- RuCo3Si4 (R3), -2% biaxial strain in the (0001) plane: PBEsol volume 11.0 Å³/atom
- K2NiF4-type Sr2SnO4 (I4/mmm, No. 139), -0.5% biaxial strain in the (001) plane: CHGNet 0.3.0 (machine-learned potential) volume 15.3 Å³/atom
- Ti4IrPd3 (P4/mmm): PBEsol density of states within about 0.2 eV of the Fermi level 1.305 states/eV per atom
- CdGeH3F3 (Pmmm, No. 47): SevenNet-l3i5 (machine-learned potential) (remark: without LO-TO splitting) top optical phonon 1153 cm-1